crystal & symmetry & case & theory & remark & solution enthalpy referenced to the pure solute element [eV] & enthalpy of dissolution per solute atom at saturation [eV] & ΔV [Å³ per solute atom] & strongest solute–vacancy binding energy among neighboring sites [eV] \\
\hline
Nb & Im-3m & dilute Rh solute & DFT (r2SCAN) & it replaces Nb & -1.37 & 0.07 & -5.7 & 0.33 \\